the aqueous cleavage of the Si-O bond of Si(OH)F2-OH by HF, 3 further explicit waters, etchant at 1 mol/L, an alternative to the lowest path found, associative path / DLPNO-CCSD(T)/CBS//B3LYP-D4 plus ωB97M-V/SMD solvation (remark: this method missed its lab check; the vibrations don't confirm a saddle) / activation free energy at 25 °C (largest rise from the reactants or any earlier minimum) 47.4 kJ/mol
water-induced Zr–O bond scission in aqueous Zr(OH)$_3$-OZr(OH)$_3$ (a molecular model of ZrO$_2$), hydrolytic cleavage in neat water with 2 additional explicit waters / r²SCAN-D4/SMD//B3LYP-D4 (remark: this method missed its lab check; rough, as its top isn't a saddle; the metal has fewer neighbors than in many solids, so may react far more easily than its film; the metal may hold too few waters; ωB97M-V's barriers on metals are below measured ones; forms with a further bridge, which can be much lower, were left out) / activation free energy at 25 °C (largest rise from the reactants or any earlier minimum) 44.8 kJ/mol / log10 of the pseudo-first-order Eyring rate constant per bond in s⁻¹ at 25 °C in pure water 4.9
Si–Si bond rupture on H₂O attack in aqueous medium (silicon represented by the cluster Si(OH)$_3$–SiF$_3$), neat H₂O, 3 added explicit H₂O, associative route other than the lowest-lying one located / LC-ωPBE-D3(BJ)/SMD//B3LYP-D4 (remark: this method missed its lab check) / activation free energy at 25 °C (largest rise from the reactants or any earlier minimum) 68.9 kJ/mol
aqueous oxidation of the Si(OH)F-Si back bond at an edge site of an H-capped Si10 cluster modelling silicon (100), by H$_2$O$_2$ with F⁻, 3 more explicit waters, c(etchant) = 1 mol/L, etchant preassembled, oxidation in multiple steps / r²SCAN-D4/SMD//B3LYP-D4 (remark: this method missed its lab check) / activation free energy at 25 °C (largest rise from the reactants or any earlier minimum) 23.5 kJ/mol / log10 of the pseudo-first-order Eyring rate constant per bond in s⁻¹ at 25 °C and 1 mol/L preassociated etchant 8.7
aqueous reaction of HF$_2$⁻ and NH$_4$⁺ with Si(NH$_2$)$_2$(OH)-N(SiH$_3$)$_2$ (a model cluster for Si3N4) that breaks the Si–N bond, extra explicit H2O: 3, etchant: 1 mol/L, preassociated, mechanism: associative / ωB97M-V/SMD//B3LYP-D4 (remark: this method missed its lab check; probably overstates the barrier, as another protonated group would leave first; another path, with a much lower barrier, may be taken instead; ωB97M-V's Si-N barriers are far below those from measured etch rates) / activation free energy at 25 °C (largest rise from the reactants or any earlier minimum) 81.1 kJ/mol / log10 of the pseudo-first-order Eyring rate constant per bond in s⁻¹ at 25 °C and 1 mol/L preassociated etchant -1.4
aqueous cleavage of the Zn-O bond of Zn(OH)(H2O)2-OZn(OH)(H2O)2 (a cluster model of an oxide of In, Ga, Zn or Sn, such as IGZO or ITO) by two HF, with 3 extra explicit solvent waters and 1 molar etchant (already assembled), an alternative to the lowest-lying pathway found, new ligand first attaches to the metal center / r²SCAN-D4/SMD//B3LYP-D4 (remark: this method missed its lab check; the metal has fewer neighbors than in many solids, so may react far more easily than its film; the metal may hold too few waters; ωB97M-V's barriers on metals are below measured ones; forms with a further bridge, which can be much lower, were left out) / activation free energy at 25 °C (largest rise from the reactants or any earlier minimum) 31.7 kJ/mol
oxidation of the Ge–Si bond in GeH(SiH$_3$)$_2$-SiH$_3$ (a cluster model of SiGe) by aqueous H$_2$O$_2$ in the presence of HF, 3 more explicit waters, c(etchant) = 1 mol/L, etchant preassembled, oxidation in multiple steps / PBE0-D3(BJ)/SMD//B3LYP-D4 (remark: this method missed its lab check; ωB97M-V's barriers for Ge and SiGe are far above those from measured etch rates) / activation free energy at 25 °C (largest rise from the reactants or any earlier minimum) 113.3 kJ/mol / log10 of the pseudo-first-order Eyring rate constant per bond in s⁻¹ at 25 °C and 1 mol/L preassociated etchant -7.0
the aqueous cleavage of the Si-N bond of SiF2-NH in the ring SiF2NH(SiH2NH)2 (a cluster model of silicon nitride) by water (helped by H3PO4), 3 further explicit waters, etchant at 1 mol/L, associative path / LC-ωPBE-D3(BJ)/SMD//B3LYP-D4 (remark: this method missed its lab check; ωB97M-V's Si-N barriers are far below those from measured etch rates) / activation free energy at 25 °C (largest rise from the reactants or any earlier minimum) 80.2 kJ/mol / decadic logarithm of the Eyring–Polanyi rate per bond in s⁻¹ at 25 °C with etchant at 1 mol dm⁻³ -1.3
the aqueous cleavage of the Si-O bond of Si(OH)2-O in the ring Si(OH)2O(SiH2O) (a cluster model of strained SiO2) by F⁻ with NH4⁺, 3 further explicit waters, etchant at 1 mol/L, its parts already together, associative path / LC-ωPBE-D3(BJ)/SMD//B3LYP-D4 (remark: this method missed its lab check) / activation free energy at 25 °C (largest rise from the reactants or any earlier minimum) 24.9 kJ/mol / log10 of the pseudo-first-order Eyring rate constant per bond in s⁻¹ at 25 °C and 1 mol/L preassociated etchant 8.4
H$_3$PO$_4$-induced splitting of ZrF$_3$-OZr(OH)$_3$ (ZrO$_2$ model cluster) at its Zr–O bond under aqueous conditions, 3 further explicit waters, etchant at 1 mol/L, a second alternative to the lowest path found, a path on which the metal first binds the new group / ωB97M-V/C-PCM//B3LYP-D4 (remark: this method missed its lab check; the metal has fewer neighbors than in many solids, so may react far more easily than its film; the metal may hold too few waters; ωB97M-V's barriers on metals are below measured ones; forms with a further bridge, which can be much lower, were left out) / activation free energy at 25 °C (largest rise from the reactants or any earlier minimum) 71.8 kJ/mol
Ga–N bond breaking in GaF$_2$(H$_2$O)-NHGa(OH)$_2$(H$_2$O) (GaN model cluster) by H$_2$O$_2$(aq) with its O–O bond retained, pathway with the entering group first bound to the metal, at 1 M etchant with 3 more explicit waters / r²SCAN-D4/SMD//B3LYP-D4 (remark: this method missed its lab check; the metal has fewer neighbors than in many solids, so may react far more easily than its film; the metal may hold too few waters; ωB97M-V's barriers on metals are below measured ones; forms with a further bridge, which can be much lower, were left out) / activation free energy at 25 °C (largest rise from the reactants or any earlier minimum) 74.7 kJ/mol / decadic logarithm of the Eyring–Polanyi rate per bond in s⁻¹ at 25 °C with etchant at 1 mol dm⁻³ -0.3
the aqueous cleavage of the Si-O bond of Si(OH)2F-OSiH3 (a cluster model of SiO2) by H3PO4, 6 further explicit waters, etchant at 1 mol/L, an alternative to the lowest path found, associative path / r²SCAN-D4/SMD//B3LYP-D4 (remark: this method missed its lab check) / activation free energy at 25 °C (largest rise from the reactants or any earlier minimum) 61.8 kJ/mol